Computed values

## K3BaSi8 [P6/mmm]
r2SCAN meta-GGA results
width of the clear window above the lowest plasmon: 0.19 eV
width of the hyperbolic range of photon energy: 0.65 eV
chroma C*: 25
lightness L*: 46
redness a*: 17
yellowness b*: -18

## MgZn3O4 [Pmn21], (010)-oriented surface
r2SCAN meta-GGA results
ionization potential: 6.16 eV

## Ca2WO5 [P21], temperature: 300
Boltzmann equation in r2SCAN+U results
mean lattice thermal conductivity in r2SCAN+U at 300 K: 2.49 W/(m K)
lattice thermal conductivity in its worst direction at 300 K by the Boltzmann equation in r2SCAN+U: 2.15 W/(m K)
ratio of the best direction's lattice thermal conductivity to the worst's at 300 K by the Boltzmann equation in r2SCAN+U: 1.33
mean width of the phonons, as a share of their frequency, in r2SCAN+U at 300 K: 3.3 %
share of the lattice thermal conductivity that is tunnelling between modes at 300 K by the Boltzmann equation in r2SCAN+U: 26.26 %

## HfBi6Te2 [P-3m1]
r2SCAN+rVV10 results
formation energy: -0.27 eV per atom

## Ca3YAlGeTe2O14 [C2/m], start: r²SCAN, carriers: holes
G0W0@r2SCAN, with spin-orbit coupling where it matters, at 300 K results
density-of-states mass of the holes by G0W0: 3.55 mₑ

## Ba2La2TiNb2O12 [R-3]
Meep, on r2SCAN with the gap of HSE06 results
wire-grid extinction ratio at 193 nm: 34.6 dB
wire-grid transmittance at 193 nm: 19 %

## Sr5V3O13 [P-3]
r2SCAN meta-GGA results
bulk modulus: 75 GPa

## Ge9Si [I-4], temperature: 300
HSE06 hybrid DFT results
lattice thermal conductivity along c at 300 K by the Boltzmann equation in HSE06: 42.88 W/(m K)

## Sc6MoO12 [R-3]
strained cells' levels (r2SCAN, without spin-orbit coupling) results
electrons' deformation potential: 1.2 eV

## MgZn4O5 [I-4]
r2SCAN meta-GGA results
density: 5.15 g/cm³
energy above competing phases: 31 meV/atom
cohesive energy: 4.05 eV/atom

## LiPdAg6 [Fm-3m]
r2SCAN meta-GGA results
density: 9.51 g/cm³
energy above competing phases: 9 meV/atom
cohesive energy: 2.96 eV/atom
states at Fermi level: 0.23 per eV per atom

## Zr3Mo2Ge3 [P63/mcm]
r2SCAN meta-GGA results
net magnetic moment: 0.00 μB per atom

## Zr4Al2C5 [P-3m1], spin-orbit: if heavy
r2SCAN meta-GGA results
resistivity at 300 K of a square wire 8 nm wide in r2SCAN, with any correction for spin-orbit coupling: 77.8 μΩ cm

## indium zinc sulfide [R3m]
r2SCAN+rVV10 results
shear modulus: 21 GPa
Young's modulus: 55 GPa

## Sr3GeS2 [C2/m], (001) surface
r2SCAN+rVV10 results
remark: may be polar
surface energy: 0.98 J/m²

## Zn3Te2Se [Cc]
r2SCAN+rVV10 results
lattice thermal conductivity along a at 300 K by the Boltzmann equation in r2SCAN: 11.12 W/(m K)
lattice thermal conductivity along b at 300 K by the Boltzmann equation in r2SCAN: 10.03 W/(m K)
lattice thermal conductivity along c at 300 K by the Boltzmann equation in r2SCAN: 11.31 W/(m K)
free path beyond which half of the heat is carried at 300 K by the Boltzmann equation in r2SCAN: 147.2 nm
mean lattice thermal conductivity with one isotope of each element at 300 K by the Boltzmann equation in r2SCAN: 11.08 W/(m K)
share of the heat-carrying phonons' scattering that is by four-phonon collisions at 300 K by the Boltzmann equation in r2SCAN: 15.0 %

## TlSn2AsTe2 [P-3m1]
r2SCAN+rVV10 results
formation energy: -0.21 eV per atom

## LiBiSe2 [Fd-3m], (210)-oriented surface
r2SCAN meta-GGA results
surface energy: 0.37 J/m²

## NaBe6Al4SbO15 [R3m], temperature: 300, grain: 20
Boltzmann equation in PET-MAD, on a structure that the potential relaxed and DFT didn't results
mean lattice thermal conductivity at 300 K by the Boltzmann equation in a learned potential: 12.81 W/(m K)
lattice thermal conductivity in its best direction at 300 K by the Boltzmann equation in a learned potential: 13.93 W/(m K)
lattice thermal conductivity in its worst direction at 300 K by the Boltzmann equation in a learned potential: 10.55 W/(m K)
ratio of the best direction's lattice thermal conductivity to the worst's at 300 K by the Boltzmann equation in a learned potential: 1.32
mean lattice thermal conductivity with one isotope of each element at 300 K by the Boltzmann equation in a learned potential: 12.84 W/(m K)
mean width of the phonons, as a share of their frequency, at 300 K by the Boltzmann equation in a learned potential: 0.86 %

## GeSi4C5 [I-4]
HSE06 hybrid DFT results
computed least direct gap: 2.92 eV

## lanthanum nitride [R3m], (01-12)-oriented surface
r2SCAN+rVV10 results
remark: may be polar
surface energy: 0.91 J/m²

## Mg3P8 [C2]
r2SCAN meta-GGA results
density: 2.25 g/cm³
energy above competing phases: 42 meV/atom
cohesive energy: 3.37 eV/atom

## Pd7Ga2O10 [P2/m]
r2SCAN meta-GGA results
volume: 12.0 Å³ per atom

## Mn2GeO4 [Pbam]
HSE06 hybrid DFT results
free path beyond which half of the heat is carried at 300 K by the Boltzmann equation in HSE06: 16.6 nm
share of the heat-carrying phonons' scattering that is by four-phonon collisions at 300 K by the Boltzmann equation in HSE06: 6.0 %